DFT results

r²SCAN run on SiO2 in P6222, -2% biaxial strain in the (10-10) plane finished: unit cell dimension c = 5.433 angstrom, ρ_calc = 2.482 g/cm3, mean nearest-neighbour (NN) spacing = 1.601 angstrom, smallest first-neighbour distance of silicon = 1.597 angstrom, first-shell Si bond distance (max.) = 1.604 angstrom, lattice strain perpendicular to the (10-10) planes = 2.054 %; vs expt.: unstrained SiO2 (β-quartz (high temperature), P6222): a = 4.999, c = 5.457 Å (high-temperature phase); unstrained SiO2 (β-quartz, P6222): density = 2533 kg/m³ (high-temperature phase)
PBEsol run on CuSnO2, sheet (remark: doubtful) finished: work function φ = 5.0 eV
MACE-MPA-0 (machine-learned potential) run on titanium monosilicide in #65, -0.5% (010) biaxial strain finished: V/N = 14 Å3/atom
PBEsol run on SrLaFeO4 in #63 finished: theoretical E_g = 0.0 eV
PBE run on Al2InN3 in #71, fixed Sc2InN3 cell (remark: doubtful) finished: mean electronic dielectric constant ε_∞ = 8.884, polarization-averaged long-wavelength refractive index = 2.981
LDA run on CoAuAl3 in #156 finished: density of states within about 0.2 eV of the Fermi energy = 0.228 states/eV per atom
r²SCAN run on Ag5CrO4 in #31 finished: magnetic moment per atom = 0.0 μB/atom
PBE+D3(BJ) run on CuTe in P63/mmc finished: density of states within about 0.4 eV of the Fermi energy = 0.327 states/eV per atom
PBEsol run on Na2HgSiO4 in C2221 finished: ΔH_f = -1.9 eV per atom
SevenNet-l3i5 (machine-learned potential) run on Nb2WCN2 in #44 finished: ΔH_f = -0.6 eV per atom
r²SCAN run on CdBi5 in #189, P = 6 GPa (remark: doubtful) finished: density of states within about 0.2 eV of the Fermi energy = 0.513 states/eV per atom
optB88-vdW run on B2NAs in P-6m2 finished: ΔH_f = 0.6 eV per atom
vdW-DF-cx run on FeCo6Pt7 in P4/mmm finished: density of states within about 0.4 eV of the Fermi energy = 1.189 states/eV per atom, near-E_F spin polarization = -57.69 %, highest spin magnetic moment among all atomic sites = 2.911 μ_B
PET-MAD-S 1.6 (machine-learned potential) run on Hf3AuZn2 in #164, ε_[0001] = +2%, uniaxial finished: V/N = 18 Å3/atom
PBEsol run on L12 NbCo3 in Pm-3m finished: ν_H = 0.263, longitudinal sound velocity v_l (polycrystalline) = 6.878 km s⁻¹, polycrystalline transverse sound velocity = 3.903 km s⁻¹, θ_D from elastic constants = 572.3 K
r2SCAN+D3(BJ) run on Ga3PAs2 in #119 finished: V/N = 22 Å3/atom